r2SCAN predicts that galena (PbS) (gap: HSE06, wavelength: 248, thickness: 500) has a computed Kane energy E_P of the lowest direct interband transition of 0.90 eV.

r2SCAN+rVV10 gives orthorhombic thallium strontium chloride (TlSrCl₃) (space group Cmcm) a density ρ of 4.37 g/cc, an E_hull (compound itself excluded from the hull) of 43 meV/atom and a cohesive energy of the solid of 3.83 eV atom⁻¹.

r2SCAN predicts that trigonal nickel gallium selenide (NiGa₂Se₄) (space group P3̄m1) has a computed lowest direct bandgap of 1.04 eV and a computed band gap with SOC of 0.90 eV.

r2SCAN gives hexagonal Lu-Mn-Sn compound LuMn₆Sn₆ (space group P6/mmm) a density ρ of 8.17 g/cc, an E_hull (compound itself excluded from the hull) of 1 meV/atom, a cohesive energy of the solid of 3.49 eV atom⁻¹ and a N(E_F) of 0.51 per eV per atom.

r2SCAN gives the (123) surface plane of orthorhombic Ti-Mo-Co compound Ti₆MoCo₅ (space group Immm) a surface energy of 2.4 J/m2.

r2SCAN predicts that Sc5Hf3N8 (space group R-3m) has a ΔE_f of -2.2 eV atom⁻¹.

a fit to the RPA's screening (on r2SCAN's bands) predicts that monoclinic calcium aluminum nitride (Ca₃AlN₃) (space group P2₁/c) has a screening wave vector of 1.34 Å⁻¹.

HSE06 gives AlCl3 (space group C2/m) a computed lowest direct bandgap of 6.67 eV.

HSE06 predicts that tetragonal Ag₂BeSiTe₄ (space group I4̄) has a ΔE_f of -0.3 eV atom⁻¹.

HSE06 predicts that monoclinic Ag₂HgSe₂SnTe₂ (space group C2) has a computed lowest direct bandgap of 0.45 eV.

r2SCAN gives tetragonal copper magnesium tin telluride (Cu₂MgSnTe₄) (space group I4̄2m) a ΔE_f of -0.4 eV atom⁻¹.

r2SCAN predicts that tetragonal nickel beryllium boride (Ni₅BeB₂) (space group I4/mcm) has a shear modulus G of 82 GPa and a tensile modulus of 221 GPa.